Simulation summary

Zr4NiGe in I422 was studied in HSEsol, where its theoretical VBM–CBM gap equals 0.00 eV.
An Au_Ni center (site 2 of 3) in Ni5Al in Cmmm (1 in every 30 substituted) was studied in hybrid DFT (HSE06) (remark: doubtful: the cells may be in different spin or electronic states, so their differences needn't come from the stated change), where its electronic DOS in a window of about ±0.4 eV centered on the Fermi energy equals 0.242 states/eV per atom, its spin polarization ratio near the Fermi energy equals -4.97 %, its net spin magnetization integrated over the cell equals 18.95 μ_B and its maximum site-projected spin moment equals 0.904 μ_B.
Within DFT-PBEsol, BaAg3In4 in P4/mmm is found to have an electronic DOS in a window of about ±0.4 eV centered on the Fermi energy of 0.426 states/eV per atom.
Within DFT-PBEsol, the (010) HfAu5 surface in C2/m (t_film = 7.9 Å) is found to have a specific surface energy of 1.56 J/m^2.
Within DFT-PBEsol, the (010) Pd2NiTe6 surface in C2/m (t_film = 8.0 Å) is found to have a specific surface energy of 0.62 J/m^2.
Au6Ag2Ge in Cmmm was studied in DFT-PBEsol (remark: doubtful: the cell's symmetry or starting geometry may have kept it from a lower structure), where its electronic DOS in a window of about ±0.4 eV centered on the Fermi energy equals 0.331 states/eV per atom.
Within DFT-PBEsol, a Li_Sb^0 center in K2LiSb in Cmcm (32-atom cell, μ_i = μ_i(pure element)) (remark: doubtful) is found to have a formation energy E_f of 3.05 eV.
the (100) WMo2Al8 surface in C2/m (t_film = 9.0 Å) was studied in DFT-PBEsol, where its theoretical VBM–CBM gap equals 0.00 eV.